Simulation summary

compound & space group & system & functional & remark & result \\
\hline
AsCl$_{5}$ & P2$_{1}$/c & - & rVV10 & without LO-TO splitting & maximum zone-center phonon frequency (no LO-TO splitting) 385 1/cm \\
AgErLa$_{2}$ & I4/mmm & - & MACE-MPA-0 (machine-learned potential) & - & Voigt–Reuss–Hill shear modulus 21.83 GPa; VRH-averaged elastic modulus E 55.51 GPa; elastic modulus C$_{11}$ 70.43 GPa; elastic modulus C$_{12}$ 25.79 GPa; elastic modulus C$_{13}$ 30.34 GPa; elastic modulus C$_{33}$ 52.63 GPa \\
C$_{6}$Si$_{2}$V$_{3}$W & P3m1 & - & MACE-MPA-0 (machine-learned potential) & - & bulk modulus B 179 GPa \\
cubic perovskite SrTaO3 & Pm-3m & +3% biaxial strain in the (110) plane & r2SCAN & - & density 7.776 g/cc; average distance from each atom to its closest neighbor 2.181 angstrom; shortest Ta–neighbor distance in the first coordination shell 2.019 angstrom; d$_{max}$ from Ta to its first coordination shell 2.076 angstrom; ε$_{⊥}$ (normal to the (110) plane) -2.760 % \\